Calculated properties

Compound; Space group; Theory; Result
O7 Sb1 Sc3; R-3; r²SCAN; volume 11 Å³ per atom
Ti3Nb3HgIn; Pmm2; anisotropic Eliashberg theory in PBEsol; superconducting temperature by anisotropic Eliashberg theory 1.8 K
C2 Pd1 Th2; I4/mmm; r²SCAN; formation energy -0.6 eV per atom
Na1 P2 Re1; P63/mmc; HSE06 with spin-orbit coupling; "excess of the least direct gap over the band gap by HSE06 with spin-orbit coupling 0.00 eV; narrowing of HSE06's band gap by spin-orbit coupling 0.24 eV"
O4 Pb1 S1; Cmcm; HSE; calculated band gap 5.7 eV
Ba1 Co1 F6 Rb1; F-43m; r²SCAN+U; net magnetic moment 0.0 μB per atom
double perovskite Sr2MgWO6; I4/m; a calculation of effective masses (r²SCAN on HSE06's structure, without spin-orbit coupling); "hole mass in the lightest direction 1.37 mₑ; hole mass in the heaviest direction 3.18 mₑ; holes' distance to the next band at their edge 0.25 eV; electrons' least distance to the next band, among the states near their edge 0.35 eV; holes' least distance to the next band, among the states near their edge 0.00 eV"
LuRh3; Pm-3m; r²SCAN+rVV10; "least plasma energy over polarisations 5.93 eV; share of sunlight that a flat surface absorbs 27 %; plasmonic quality −ε1/ε2 at 633 nm 0.90; reflectance at 633 nm 75 %; transmittance of daylight through a film 10 nm thick 19 %; contrast of the reflectance between polarisations at 633 nm 0 points"